First-principles data

harmonic transition-state theory on RPBE//rev-vdW-DF2 predicts that the reaction SiI3OCH(CH2N(CH3)2)(CH3)* → dmap* + SiI3* on Ni/Si-terminated NiSi(010) (axes b < a < c) (dmap: 1-dimethylamino-2-propoxide) (remark: the path may rise further; it probably has a faster way to split; may include a sideways shift of the top layer, which this method favours; only an estimate, as no saddle converged) has a log10 of the reaction probability per collision from the gas (300 °C) of -13.9.